Calculated properties

compound	case	theory	remark	result
2H-AlN	technetium-for-aluminum substitution, N↑ − N↓ equivalent to 0 μB at q = 0 and 1 μB at q = -1, higher-lying local minimum at q = -1	DD-r2SCAN	a lower electronic state was found	E(0/−) - E_VBM 4.71 eV; E_CBM - E(0/−) 1.94 eV
OH⁻-mediated Si–Ge bond scission in the SiGe model cluster SiF₃-Ge(SiH₃)₃ in water	explicit solvation by 3 further H2O, 1 mol dm⁻³ etchant, by an associative mechanism	LC-ωPBE-D3(BJ)/SMD//B3LYP-D4	this method missed its lab check; in ωB97M-V/SMD it lies below a neighboring minimum, so is no barrier from that side	ΔG(TS4) vs. separated reactants (H transfer, 25 °C) -42.8 kJ/mol; Gibbs energy change from the isolated reactants to the fifth transition state (H transfer) at 25 °C -47.6 kJ/mol